DFT results

Compound & Symmetry & Case & Theory & Remark & Result & experimental value \\
\hline
lithium vanadium telluride Li₃VTe₄ & P4̄3m & - & PET-OMAD-S (machine-learned potential) & - & softest optical mode frequency at q = 0 (negative if unstable) 10.46 1/cm & - \\
manganese nickel sulfide MnNiS₂ & R3̄m & - & PET-OMat-S (machine-learned potential) & - & softest optical mode frequency at q = 0 (negative if unstable) 58.08 1/cm & - \\
intermetallic Sc₂ZrPd & P4/mmm & - & PET-OMAD-S (machine-learned potential) & - & softest optical mode frequency at q = 0 (negative if unstable) 110.6 1/cm & - \\
Kr & P63/mmc & - & rVV10 & - & softest optical mode frequency at q = 0 (negative if unstable) 27.43 1/cm & - \\
ZnHg₄S₂Se₃ & I4̄m2 & - & SevenNet-l3i5 (machine-learned potential) & - & softest optical mode frequency at q = 0 (negative if unstable) 18.05 1/cm & - \\
CuCNTe & P6₃mc & - & DFT (LDA) & - & softest optical mode frequency at q = 0 (negative if unstable) 15.25 1/cm & - \\
C5H9NO3S & P1 & at 3 GPa & rVV10 & - & softest optical mode frequency at q = 0 (negative if unstable) 92.78 1/cm & - \\
magnesium cadmium zinc oxide MgCdZn₂O₄ & Cmmm & - & PET-OMat-S (machine-learned potential) & - & softest optical mode frequency at q = 0 (negative if unstable) -105.3 1/cm & - \\
LiLa2AgO2Te2 & P-4m2 & - & MACE-MPA-0 (machine-learned potential) & - & softest optical mode frequency at q = 0 (negative if unstable) 49.40 1/cm & - \\
MoRu2Al6 & Fmmm & - & SevenNet-l3i5 (machine-learned potential) & - & softest optical mode frequency at q = 0 (negative if unstable) -29.48 1/cm & - \\
Na₆H₄ClF & C2/m & - & DFT-PBEsol & - & softest optical mode frequency at q = 0 (negative if unstable) 82.08 1/cm; ⟨ε∞⟩ 2.861; mean long-wavelength refractive index 1.691 & - \\
Zr3Co2Ga3 & P-62m & - & PET-OMat-S (machine-learned potential) & - & softest optical mode frequency at q = 0 (negative if unstable) 113.0 1/cm & - \\
gold germanide Au₃Ge & Imm2 & - & DFT (r2SCAN) & - & softest optical mode frequency at q = 0 (negative if unstable) 43.01 1/cm & - \\
Si₂GeSn & Pmm2 & (001) in-plane biaxial strain of +1.5% & PET-OMAD-S (machine-learned potential) & - & softest optical mode frequency at q = 0 (negative if unstable) 73.09 1/cm & - \\
MgAs2O6 & P-421m & - & SevenNet-0 (machine-learned potential) & - & softest optical mode frequency at q = 0 (negative if unstable) 108.9 1/cm & - \\
Pt2CuZn & I4/mmm & - & PET-OMAD-S (machine-learned potential) & - & softest optical mode frequency at q = 0 (negative if unstable) 100.7 1/cm & - \\
vanadium hafnium tantalum carbide V₃Hf₂Ta₃C₈ & P2/m & - & DFT-PBEsol & - & softest optical mode frequency at q = 0 (negative if unstable) 98.86 1/cm & - \\
MgTiO3 & P4mm & - & DFT-PBEsol & - & softest optical mode frequency at q = 0 (negative if unstable) 85.94 1/cm; ⟨ε∞⟩ 4.233; mean long-wavelength refractive index 2.058; extraordinary minus ordinary refractive index -0.065 & MgTiO3 (geikielite (hexagonal), R-3): refractive index 2.19 (mean index) \\
TaCr2InB4 & Pmmm & - & PET-OMat-S (machine-learned potential) & - & softest optical mode frequency at q = 0 (negative if unstable) 76.80 1/cm & - \\
copper mercury indium sulfide CuHg₂InS₄ & Pmn2₁ & - & MACE-MPA-0+D3(BJ) (machine-learned potential) & - & softest optical mode frequency at q = 0 (negative if unstable) 22.86 1/cm & - \\
intermetallic Fe₂Ni₃Pd₄ & C2/m & - & EAM (force field) & - & softest optical mode frequency at q = 0 (negative if unstable) 78.84 1/cm & - \\
antiperovskite La₃InN & Pm3̄m & (001) in-plane biaxial strain of +1.5% & PET-OMat-S (machine-learned potential) & - & softest optical mode frequency at q = 0 (negative if unstable) 75.49 1/cm & - \\
calcium nickel aluminum arsenide CaNi₂AlAs & I4̄m2 & - & MACE-MPA-0 (machine-learned potential) & - & softest optical mode frequency at q = 0 (negative if unstable) 116.3 1/cm & - \\
lead zinc telluride PbZnTe₂ & R3m & (0001) plane strained biaxially by +2%, remaining dimensions unchanged & r2SCAN+D3(BJ) & - & softest optical mode frequency at q = 0 (negative if unstable) 24.22 1/cm & - \\
intermetallic Mg₃NbAu₄ & P4/mmm & - & MACE-MPA-0 (machine-learned potential) & - & softest optical mode frequency at q = 0 (negative if unstable) 45.99 1/cm & - \\
intermetallic FePtNi₄ & Cmmm & - & SevenNet-0 (machine-learned potential) & - & softest optical mode frequency at q = 0 (negative if unstable) 108.8 1/cm & - \\
lithium uranium oxide Li₄UO₅ & I4/m & (001) plane strained biaxially by +2.25%, remaining dimensions unchanged & hybrid DFT (HSE06) & - & softest optical mode frequency at q = 0 (negative if unstable) 96.16 1/cm & - \\
intermetallic MnAuPd & I4mm & - & PET-OMat-S (machine-learned potential) & not the ground state & softest optical mode frequency at q = 0 (negative if unstable) 118.0 1/cm & - \\
Ir4Sb4TeS3 & R3 & - & MACE-MPA-0+D3(BJ) (machine-learned potential) & - & softest optical mode frequency at q = 0 (negative if unstable) 90.60 1/cm & - \\
intermetallic RuWPtAl & F4̄3m & - & PET-OMat-S (machine-learned potential) & - & softest optical mode frequency at q = 0 (negative if unstable) 132.8 1/cm & - \\
Hf5Au3 & P4/mmm & - & DFT (r2SCAN) & - & softest optical mode frequency at q = 0 (negative if unstable) 41.32 1/cm & - \\
MnPd5Ni6 & Pmm2 & - & MACE-MPA-0 (machine-learned potential) & - & softest optical mode frequency at q = 0 (negative if unstable) 42.57 1/cm & - \\